DFT results

La2AlSi [Pmc2_1], neutral Al vacancy (V_Al), vs. pure elements, 32 atoms/cell | DFT-LDA (remark: doubtful: it includes the strain energy of another functional's geometry) | ΔEf: 1.90 eV
Ag8In2Sn(100) slab [C2/m], thickness t = 14.3 Å | r2SCAN+D3(BJ) | γ_surf: 1.22 J m⁻²
Ca3Al2Si2 [Immm] | BLYP | near-Fermi-level density of states (DOS, window half-width ≈ 0.2 eV): 0.275 states/eV per atom
ZrTeS4, sheet | DFT-LDA | E_vac − E_CBM: 5.17 eV
Sc2WBiO8(010) slab [Cmmm], thickness t = 6.9 Å | GGA-PBEsol (remark: doubtful) | WF: 6.14 eV
Cd2Nb2O7 [C2/m] | GGA-PBEsol | median optical transition energy: 7.338 eV
Ba2AuSb [P4/mmm], substitutional La on the Ba site (La_Ba), 1-in-16 replacement | GGA-PBEsol | near-Fermi-level density of states (DOS, window half-width ≈ 0.4 eV): 0.395 states/eV per atom
Nb2TaVGe4Sb4 [I4mm] | HSE | theoretical band gap Eg: 0.00 eV
CrPd2Au [P4/mmm], neutral Au-on-Pd antisite (Au_Pd), supercell size: 32 atoms | r²SCAN | near-Fermi-level density of states (DOS, window half-width ≈ 0.4 eV): 0.810 states/eV per atom | spin polarisation of the electronic states near the Fermi level: 61.64 % | total spin magnetic moment of the cell: 29.77 μB | maximum site-projected spin moment: 3.659 μB
MgBe2Se3(010) slab [Cc], thickness t = 5.8 Å | HSE | valence band maximum below the vacuum level: 6.24 eV
AuCuSn2 [P-3m1], (10-10) surface, 3.7 Å film | PET-OMAD-S (machine-learned potential) | γ_surf: 0.65 J m⁻²
BaMgS2 [Pnma] | HSE | atomic volume: 26.3 A^3/atom